Simulation summary

When interstitial H (Hᵢ) diffusion in zinc-blende Si₀.₅Ge₀.₅ (F4̄3m, cubic) (an ordered alloy, path: the lowest for long-range travel, charge -1) is calculated with PBEsol (remark: not checked against measurements), the diffusion barrier is 0.75 eV, the ΔVm (> 0 if the migration barrier rises under compression) is 0.5 Å3, the rate of change of the diffusion barrier with equibiaxial tensile strain in the (001) plane is -3 meV/%, the lowest (signed) strain coefficient of the migration energy among orientations, under uniaxial tension along [110] is -27 meV/% and the (∂Em/∂ε)_max over orientations, uniaxial stress along [110], tension positive is 24 meV/%. We ran PBEsol on rescaled r2SCAN geometries on a freestanding 1.05-nm-thick (110)-oriented thin film of rhodium aluminide (Pm3̄m, cubic) (5-atomic-layer slab, ordered H adsorption on the top side at a coverage of 8 × 10¹⁴ atoms/cm², conduction along [11̄0] at 300 K) (remark: not checked against measurements) and found that its conductance per unit width in the ballistic limit is 5.21 G₀/nm, its specific ballistic conductance Gb/A is 0.384 ×10¹⁵ S/m², its per-area ballistic conductance ratio (G/A)/(G/A)_bulk is 0.908, its ratio of electrical conductivity to that of the bulk for a common constant relaxation time is 0.743 and its ballistic conductance normalized to the clean-film value in the same crystallographic direction is 0.988.